Calculated properties

compound	space group	system	functional	remark	specific surface energy [J m-2]
(101)-oriented V3B2 surface	P4/mbm, #127	9.2 Å slab	BEEF-vdW	doubtful: it includes the strain energy of another functional's geometry	3.92
(101)-oriented W2Co surface	I4/mcm, #140	5.5 Å slab	SevenNet-l3i5 (machine-learned potential)	-	4.21
WMoCrC3	P3m1	(11-20) surface, 4.3 Å film	hybrid DFT (HSE06)	doubtful: it includes the strain energy of another functional's geometry	3.76
(001)-oriented cesium borohydride surface	F-43m, #216	14.4 Å slab	DFT (PBEsol)	-	0.09
(100)-oriented SrNi2P2 surface	I4/mmm, #139	7.8 Å slab	hybrid DFT (HSE06)	doubtful: it includes the strain energy of another functional's geometry	0.87
Hf5CN4	I4/mmm	(001) surface, 11.3 Å film	LDA (VWN)	doubtful: it includes the strain energy of another functional's geometry	1.97
(110)-oriented Li2CaBr4 surface	C2/m, #12	8.1 Å slab	DFT (PBEsol)	-	0.23
(10-11)-oriented Sc6BiO12 surface	R-3, #148	11.9 Å slab	r2SCAN+D3(BJ)-ATM	-	1.57